HSE06 hybrid DFT predicts that phosphorus replacing silicon paired with a native carbon interstitial in 4H-SiC (most favourable atomic arrangement for each defect charge) (remark: not checked against measurements) has a lowest diagonal component of the elastic dipole tensor in its principal axes, for charge state -1 and a Fermi level at the valence band edge (positive if it swells the crystal) of 1.4 eV, an intermediate principal value of the elastic dipole tensor (positive = expansive) for charge state -1, Fermi level at the VBM of 6.2 eV and a highest elastic dipole principal value for the defect with charge -1, Fermi level at the top of the valence band (expansion positive) of 36.3 eV.
HSE06 hybrid DFT gives Ge on Al's site next to Hf on Al's site in wurtzite AlN (P63mc) (in its lowest form at each charge) (remark: not checked against measurements) a lowest principal value of the force dipole tensor at defect charge q = 0 (positive when it dilates the crystal) of 11.1 eV, a middle principal value of the elastic dipole tensor P_ij at q = 0 (positive = expands the crystal) of 19.1 eV and an elastic dipole tensor, max. principal value (q = 0, > 0 for expansion) of 26.9 eV.